According to r2SCAN on HSE06 geometries, a complex of a Ge atom occupying a La lattice site and a native O interstitial in hexagonal lanthana (space group P-3m1) (charge 0, spin 1/2, about C1 symmetry, nucleus: La with 7 O at 2.37 to 2.67 Å, 2.63 Å from the atom with the most spin) (remark: this charge is never the stable one; the isotropic part lacks core polarization) has an isotropic ¹³⁹La hyperfine coupling a of -11.2 MHz and an axial ¹³⁹La hyperfine coupling b (A∥ = a + 2b) of 1.18 MHz.